Q: What does r²SCAN give for Sc2IrCu (Fm-3m)?
A: The net magnetic moment μ is 0.00 Bohr magnetons per atom.

Task: estimate the r²SCAN+rVV10 result for CuP2 (P21/c).
Answer: net magnetic moment μ 0.00 Bohr magnetons per atom

Q: What does r²SCAN give for ScRh2Sb (I4/mmm)?
A: The net magnetic moment μ is 0.00 Bohr magnetons per atom.

Q: What does r²SCAN give for Na8UO6 (R-3) (remark: the magnetic order is undecided)?
A: The net magnetic moment μ is 0.13 Bohr magnetons per atom.

Task: estimate the r²SCAN result for Nb5Ge4 (P1).
Answer: net magnetic moment μ 0.00 Bohr magnetons per atom

Task: estimate the r²SCAN result for Mn2Co3Si8 (P4/mmm).
Answer: net magnetic moment μ 0.00 Bohr magnetons per atom

Task: estimate the r²SCAN+rVV10 result for NaNb8In (P4mm).
Answer: net magnetic moment μ 0.00 Bohr magnetons per atom

Task: estimate the r²SCAN result for Ge3SiO8 (P-42_1m).
Answer: net magnetic moment μ 0.00 Bohr magnetons per atom

Task: estimate the HSE06+D3 result for Cd4Te2SeS (I-4).
Answer: net magnetic moment μ 0.00 Bohr magnetons per atom

Task: estimate the r²SCAN+rVV10 result for Sr3IrO6 (Fddd).
Answer: net magnetic moment μ 0.00 Bohr magnetons per atom

Q: What does r²SCAN give for Ti2VC3 (Immm)?
A: The net magnetic moment μ is 0.00 Bohr magnetons per atom.

Q: What does SCAN give for Cu4Al4TeS7 (P1)?
A: The net magnetic moment μ is 0.00 Bohr magnetons per atom.

Q: What does r²SCAN give for Ga3AlO6 (R3)?
A: The net magnetic moment μ is 0.00 Bohr magnetons per atom.

Q: What does r²SCAN+U+rVV10 give for NaNi2AlO6 (Pmm2)?
A: The net magnetic moment μ is 0.00 Bohr magnetons per atom.

Q: What does HSE06 give for In2SiO5 (C2/c)?
A: The net magnetic moment μ is 0.00 Bohr magnetons per atom.

Q: What does r²SCAN+rVV10 give for CaWMo2S4 (P-1)?
A: The net magnetic moment μ is 0.00 Bohr magnetons per atom.

Task: estimate the r²SCAN result for Bi2Zr6O15 (P21).
Answer: net magnetic moment μ 0.00 Bohr magnetons per atom

Task: estimate the r²SCAN+U result for Li4Cr2Si3O10 (C2/c).
Answer: net magnetic moment μ 0.00 Bohr magnetons per atom

Q: What does r²SCAN+D4 give for LiUO2(AsO4)·4H2O (P4/n)?
A: The net magnetic moment μ is 0.00 Bohr magnetons per atom.

Task: estimate the r²SCAN result for V7S12 (C2/m).
Answer: net magnetic moment μ 0.58 Bohr magnetons per atom

Q: What does r²SCAN+U give for alpha-quartz silica (P3_221)?
A: The net magnetic moment μ is 0.00 Bohr magnetons per atom.

Task: estimate the r²SCAN result for MgIn2SiAs4 (I-42m).
Answer: net magnetic moment μ 0.00 Bohr magnetons per atom

Task: estimate the r²SCAN result for KNi9Ge4 (I4/mcm).
Answer: net magnetic moment μ 0.00 Bohr magnetons per atom

Q: What does r²SCAN give for MgTi4VC4N2 (P-3m1)?
A: The net magnetic moment μ is 0.01 Bohr magnetons per atom.

Task: estimate the r²SCAN result for Y2Si(AsF6)4F6 (C2/m).
Answer: net magnetic moment μ 0.00 Bohr magnetons per atom

Q: What does r²SCAN give for CuScS2 (P3m1)?
A: The net magnetic moment μ is 0.00 Bohr magnetons per atom.

Q: What does r²SCANh give for Mg16Sb8N23F (P1)?
A: The net magnetic moment μ is 0.00 Bohr magnetons per atom.

Task: estimate the r²SCAN result for Sc9Pt10 (I4/m).
Answer: net magnetic moment μ 0.00 Bohr magnetons per atom

Task: estimate the r²SCAN+U result for NaMg5Cr4Si5O20(AsO4) (I-4c2).
Answer: net magnetic moment μ 0.00 Bohr magnetons per atom

Task: estimate the r²SCAN+rVV10 result for Sc2PS (R-3m).
Answer: net magnetic moment μ 0.00 Bohr magnetons per atom

Task: estimate the HSE06 result for Ga14O20S (P-1).
Answer: net magnetic moment μ 0.00 Bohr magnetons per atom

Task: estimate the r²SCAN result for ZnTa2O6 (P321).
Answer: net magnetic moment μ 0.00 Bohr magnetons per atom